First-principles data

According to HSE06, the (010) surface of Ag2GeSSe2 [Cmc21] (10.7 Å film) has a calculated VBM–CBM gap of 1.7 eV.

At the PBEsol level, neutral V(Ga) (site 1 of 3) in Ga5Co6Ge [Cmmm] (36-atom cell) shows a DOS near E_F (about ±0.4 eV) of 0.633 states/eV per atom, a M_tot per cell of 0.001 Bohr magnetons and a largest local magnetic moment (spin contribution) of 0.000 Bohr magnetons.

At the HSE06 level, an ordered Mg0.8Zn0.2Rh(1 1 0) slab [P4/mmm] (6.5 Å film) shows a calculated VBM–CBM gap of 0.0 eV.

At the PBEsol level, a (010) surface slab of NiLu (about 8 Å thick) shows a work function Φ of 3.8 eV.

According to r2SCAN, the (1 0 0) facet of yttrium orthotantalate (YTaO4) [I4_1md] (10.4 Å film) has a surface energy per unit area of 0.9 J/m2.

According to TM, I(Te) (next to 3 In, 2 Pb and 1 Th) in PbIn2ThTe4 [P2/m] (1 in 16) (remark: doubtful: it includes the strain energy of another functional's geometry) has a substitutional energy of 0.0 eV.

According to r2SCAN, Bi(Zr) in cubic zirconium pyrovanadate [Pa-3] (1 in 4) has a substitutional energy of 8.9 eV.

According to r2SCAN+D3(BJ), neutral S(Te) (next to 3 Hf) in SnHfS3Te [Cm] (24-atom cell) has a DOS near E_F (about ±0.4 eV) of 0.062 states/eV per atom.

According to r2SCAN+D3(BJ)-ATM, a CuPt2(0001) slab [P6_3/mmc] (6.6 Å film) (remark: doubtful) has a DOS near E_F (about ±0.2 eV) of 1.141 states/eV per atom.

At the r2SCAN level, Zr5SeS3 [Cm] shows a DOS near E_F (about ±0.4 eV) of 0.609 states/eV per atom and a mixing energy relative to Zr5Se4 and Zr5S4 in the I4/m structure of 0.766 meV atom⁻¹.

According to HSE06, a Ga5Ti2(1 0 0) slab [P4/mbm] (9.0 Å film) has a calculated VBM–CBM gap of 0.0 eV.

According to vdW-DF3-opt1, ZrTaHf [P3m1] has an atomic volume of 20 Å3/atom.